At the transition-state theory with Eckart tunneling on ωB97M-V//ωB97X-D3(BJ) level, TaH2(CH3O)3 + AlH3 → TaH3(CH3O)2 + AlH2(CH3O) (gas-phase ligand exchange) (remark: not checked against measurements; in ωB97M-V at 300 °C it's limited by collisions, so only an upper bound; overstated, as the saddle lies below the reactants; the pair may be trapped as a complex) shows a base-10 logarithm of the high-pressure-limit probability of reaction per collision at 100 °C of 0.0, a base-10 logarithm of the high-pressure-limit probability of reaction per collision at 200 °C of 0.0, a base-10 logarithm of the high-pressure-limit probability of reaction per collision at 300 °C of 0.0 and a base-10 logarithm of the high-pressure-limit probability of reaction per collision at 400 °C of 0.0.

At the transition-state theory with Eckart tunneling on ωB97M-V//ωB97X-D3(BJ) level, the gas-phase ligand exchange Sn(CH3)4 + Si(CH3)3(N(CH3)2) → Sn(N(CH3)2)(CH3)3 + Si(CH3)4 (remark: not checked against measurements) shows a base-10 logarithm of the high-pressure-limit probability of reaction per collision at 100 °C of -37.0, a base-10 logarithm of the high-pressure-limit probability of reaction per collision at 200 °C of -30.8, a base-10 logarithm of the high-pressure-limit probability of reaction per collision at 300 °C of -26.8 and a base-10 logarithm of the high-pressure-limit probability of reaction per collision at 400 °C of -23.9.

At the transition-state theory with Eckart tunneling on ωB97M-V//ωB97X-D3(BJ) level, the gas-phase reaction between GeCl4 and GeH3 yielding GeCl3 and GeH3Cl by abstraction shows a base-10 logarithm of the high-pressure-limit probability of reaction per collision at 100 °C of -8.1, a base-10 logarithm of the high-pressure-limit probability of reaction per collision at 200 °C of -7.0, a base-10 logarithm of the high-pressure-limit probability of reaction per collision at 300 °C of -6.4 and a base-10 logarithm of the high-pressure-limit probability of reaction per collision at 400 °C of -5.9.

At the transition-state theory with Eckart tunneling on ωB97M-V//ωB97X-D3(BJ) level, the gas-phase protolysis Ni(CH2CHCH2)Cp + CH3CH2OH → Ni(CH3CH2O)Cp + CH3CHCH2 (remark: this method missed its lab check on rates; needs a change of spin, so may be far slower; another path, which needs no crossing of spins, may set the rate) shows a log10 of the per-collision reaction efficiency for the triplet channel at 100 °C in the high-pressure limit of -12.4, a log10 of the per-collision reaction efficiency for the triplet channel at 200 °C in the high-pressure limit of -10.9, a log10 of the per-collision reaction efficiency for the triplet channel at 300 °C in the high-pressure limit of -9.9 and a log10 of the per-collision reaction efficiency for the triplet channel at 400 °C in the high-pressure limit of -9.1.

At the transition-state theory with Eckart tunneling on ωB97M-V//ωB97X-D3(BJ) level, the gas-phase addition MoO2Br2 + H2S → MoO(OH)(SH)Br2 (remark: not checked against measurements; may be far slower at low pressure) shows a base-10 logarithm of the high-pressure-limit probability of reaction per collision at 100 °C of -17.2, a base-10 logarithm of the high-pressure-limit probability of reaction per collision at 200 °C of -14.7, a base-10 logarithm of the high-pressure-limit probability of reaction per collision at 300 °C of -12.9 and a base-10 logarithm of the high-pressure-limit probability of reaction per collision at 400 °C of -11.7.

At the transition-state theory with Eckart tunneling on ωB97M-V//ωB97X-D3(BJ) level, MoO2F2 + SiCl4 → MoO2ClF + SiCl3F (gas-phase ligand exchange) (remark: not checked against measurements) shows a base-10 logarithm of the high-pressure-limit probability of reaction per collision at 100 °C of -14.2, a base-10 logarithm of the high-pressure-limit probability of reaction per collision at 200 °C of -12.3, a base-10 logarithm of the high-pressure-limit probability of reaction per collision at 300 °C of -11.1 and a base-10 logarithm of the high-pressure-limit probability of reaction per collision at 400 °C of -10.2.

According to transition-state theory with Eckart tunneling on ωB97M-V//ωB97X-D3(BJ), the gas-phase protolysis Pt(MeCp)(CH3)F2 + HF → Pt(MeCp)F3 + CH4 (remark: this method missed its lab check on rates) has a base-10 logarithm of the high-pressure-limit probability of reaction per collision at 100 °C of -27.2, a base-10 logarithm of the high-pressure-limit probability of reaction per collision at 200 °C of -22.4, a base-10 logarithm of the high-pressure-limit probability of reaction per collision at 300 °C of -19.1 and a base-10 logarithm of the high-pressure-limit probability of reaction per collision at 400 °C of -16.9.

At the transition-state theory with Eckart tunneling on ωB97M-V//ωB97X-D3(BJ) level, the gas-phase abstraction Ir(EtCp)(CO)2 + H → Ir(cyclo[C(CHCH3)CHCHCHCH])(CO)2 + H2 (remark: not checked against measurements) shows a base-10 logarithm of the high-pressure-limit probability of reaction per collision at 100 °C of -5.7, a base-10 logarithm of the high-pressure-limit probability of reaction per collision at 200 °C of -5.1, a base-10 logarithm of the high-pressure-limit probability of reaction per collision at 300 °C of -4.6 and a base-10 logarithm of the high-pressure-limit probability of reaction per collision at 400 °C of -4.3.

At the transition-state theory with Eckart tunneling on ωB97M-V//ωB97X-D3(BJ) level, the gas-phase protolysis BCl(CH3)2 + HCl → BCl2CH3 + CH4 (remark: this method missed its lab check on rates) shows a base-10 logarithm of the high-pressure-limit probability of reaction per collision at 100 °C of -19.5, a base-10 logarithm of the high-pressure-limit probability of reaction per collision at 200 °C of -16.4, a base-10 logarithm of the high-pressure-limit probability of reaction per collision at 300 °C of -14.2 and a base-10 logarithm of the high-pressure-limit probability of reaction per collision at 400 °C of -12.7.

At the transition-state theory with Eckart tunneling on ωB97M-V//ωB97X-D3(BJ) level, the homogeneous gas-phase protolytic reaction between HfI4 and H2O2 producing Hf(OOH)I3 and HI (remark: this method missed its lab check on rates) shows a base-10 logarithm of the high-pressure-limit probability of reaction per collision at 100 °C of -5.0, a base-10 logarithm of the high-pressure-limit probability of reaction per collision at 200 °C of -4.9, a base-10 logarithm of the high-pressure-limit probability of reaction per collision at 300 °C of -4.9 and a base-10 logarithm of the high-pressure-limit probability of reaction per collision at 400 °C of -4.8.

At the transition-state theory with Eckart tunneling on ωB97M-V//ωB97X-D3(BJ) level, the homogeneous gas-phase protolytic reaction between SiH2Cl2 and CH3SH producing SiHCl2SCH3 and H2 (remark: this method missed its lab check on rates) shows a base-10 logarithm of the high-pressure-limit probability of reaction per collision at 100 °C of -29.4, a base-10 logarithm of the high-pressure-limit probability of reaction per collision at 200 °C of -24.4, a base-10 logarithm of the high-pressure-limit probability of reaction per collision at 300 °C of -21.1 and a base-10 logarithm of the high-pressure-limit probability of reaction per collision at 400 °C of -18.7.

At the transition-state theory with Eckart tunneling on ωB97M-V//ωB97X-D3(BJ) level, the homogeneous gas-phase protolytic reaction between WCl6 and HBr producing WBrCl5 and HCl (remark: this method missed its lab check on rates) shows a base-10 logarithm of the high-pressure-limit probability of reaction per collision at 100 °C of -19.0, a base-10 logarithm of the high-pressure-limit probability of reaction per collision at 200 °C of -15.6, a base-10 logarithm of the high-pressure-limit probability of reaction per collision at 300 °C of -13.3 and a base-10 logarithm of the high-pressure-limit probability of reaction per collision at 400 °C of -11.7.

According to transition-state theory with Eckart tunneling on ωB97M-V//ωB97X-D3(BJ), the gas-phase ligand exchange NiCp(NO) + Al(CH3)3 → Ni(CH3)(NO) + Al(CH3)2Cp (remark: not checked against measurements; in ωB97M-V at 300 °C it's limited by the products' separation, so only an upper bound; spin-contaminated; overstated, as the saddle lies below the reactants) has a base-10 logarithm of the high-pressure-limit probability of reaction per collision at 100 °C of -17.3, a base-10 logarithm of the high-pressure-limit probability of reaction per collision at 200 °C of -13.3, a base-10 logarithm of the high-pressure-limit probability of reaction per collision at 300 °C of -10.7 and a base-10 logarithm of the high-pressure-limit probability of reaction per collision at 400 °C of -8.9.

At the transition-state theory with Eckart tunneling on ωB97M-V//ωB97X-D3(BJ) level, the formation of Hf(N(CH3)2)3(SiCl3) and HN(CH3)2 from Hf(N(CH3)2)4 and SiHCl3 in the gas phase (remark: not checked against measurements) shows a base-10 logarithm of the high-pressure-limit probability of reaction per collision at 100 °C of -12.6, a base-10 logarithm of the high-pressure-limit probability of reaction per collision at 200 °C of -11.2, a base-10 logarithm of the high-pressure-limit probability of reaction per collision at 300 °C of -10.2 and a base-10 logarithm of the high-pressure-limit probability of reaction per collision at 400 °C of -9.6.

According to transition-state theory with Eckart tunneling on ωB97M-V//ωB97X-D3(BJ), the gas-phase protolysis RuCl4 + HN(CH3)2 → Ru(N(CH3)2)Cl3 + HCl (remark: this method missed its lab check on rates; a ground state's spin is unsure) has a base-10 logarithm of the high-pressure-limit probability of reaction per collision at 100 °C of -6.8, a base-10 logarithm of the high-pressure-limit probability of reaction per collision at 200 °C of -6.4, a base-10 logarithm of the high-pressure-limit probability of reaction per collision at 300 °C of -6.1 and a base-10 logarithm of the high-pressure-limit probability of reaction per collision at 400 °C of -5.8.

According to transition-state theory with Eckart tunneling on ωB97M-V//ωB97X-D3(BJ), the formation of CoH(tmeda)Cl and SiHCl3 from Co(tmeda)Cl2 and SiH2Cl2 by gas-phase ligand exchange (tmeda: tetramethylethylenediamine) (remark: not checked against measurements) has a base-10 logarithm of the high-pressure-limit probability of reaction per collision at 100 °C of -16.5, a base-10 logarithm of the high-pressure-limit probability of reaction per collision at 200 °C of -14.5, a base-10 logarithm of the high-pressure-limit probability of reaction per collision at 300 °C of -13.2 and a base-10 logarithm of the high-pressure-limit probability of reaction per collision at 400 °C of -12.2.

At the transition-state theory with Eckart tunneling on ωB97M-V//ωB97X-D3(BJ) level, the homogeneous gas-phase protolytic reaction between WH2(CH3)4 and H2 producing WH3(CH3)3 and CH4 (remark: this method missed its lab check on rates) shows a base-10 logarithm of the high-pressure-limit probability of reaction per collision at 100 °C of -11.3, a base-10 logarithm of the high-pressure-limit probability of reaction per collision at 200 °C of -9.8, a base-10 logarithm of the high-pressure-limit probability of reaction per collision at 300 °C of -8.8 and a base-10 logarithm of the high-pressure-limit probability of reaction per collision at 400 °C of -8.1.

According to transition-state theory with Eckart tunneling on ωB97M-V//ωB97X-D3(BJ), the gas-phase protolysis of the Ta–Cp bond in TaCp(CO)4 by PH3, giving Ta(PH2)(CO)4 + CpH (remark: this method missed its lab check on rates) has a base-10 logarithm of the high-pressure-limit probability of reaction per collision at 100 °C of -35.7, a base-10 logarithm of the high-pressure-limit probability of reaction per collision at 200 °C of -29.1, a base-10 logarithm of the high-pressure-limit probability of reaction per collision at 300 °C of -24.7 and a base-10 logarithm of the high-pressure-limit probability of reaction per collision at 400 °C of -21.7.

According to transition-state theory with Eckart tunneling on ωB97M-V//ωB97X-D3(BJ), the gas-phase protolysis WF6 + PH3 → W(PH2)F5 + HF (remark: this method missed its lab check on rates) has a base-10 logarithm of the high-pressure-limit probability of reaction per collision at 100 °C of -27.9, a base-10 logarithm of the high-pressure-limit probability of reaction per collision at 200 °C of -22.8, a base-10 logarithm of the high-pressure-limit probability of reaction per collision at 300 °C of -19.5 and a base-10 logarithm of the high-pressure-limit probability of reaction per collision at 400 °C of -17.1.